Calculated properties

Formula, Symmetry, Case, Theory, Result
La2 Mo1 O5, No. 87, "Fe_{Mo}, 1 of 4 replaced", r²SCAN, a-axis length 8.919 Å; lattice constant c 6.029 Å; average bond length at the dopant site (4 nearest neighbors) 1.884 Å; change in cell volume per atom -1.407 %
Mn1 N4 P1 Zn2, No. 42, "Al_{Zn}, 1 of 8 replaced", r²SCAN, a-axis length 6.360 Å; b-axis lattice constant 6.358 Å; lattice constant c 8.453 Å; average bond length at the dopant site (4 nearest neighbors) 1.892 Å; change in cell volume per atom 0.046 %
Al4 As3 In2 Sb3, No. 8, "Ga_{Al} (site 1 of 4), 6.25% Ga substitution", HSE06, a-axis length 22.30 Å; b-axis lattice constant 4.280 Å; lattice constant c 7.419 Å; average bond length at the dopant site (4 nearest neighbors) 2.569 Å; change in cell volume per atom 0.016 %
C6 Si4 Ta1 Ti1, No. 156, "Ge_{Si} (site 1 of 4), 1 of 16 replaced", r²SCAN, a-axis length 3.167 Å; lattice constant c 15.90 Å; average bond length at the dopant site (4 nearest neighbors) 1.987 Å; change in cell volume per atom 0.599 %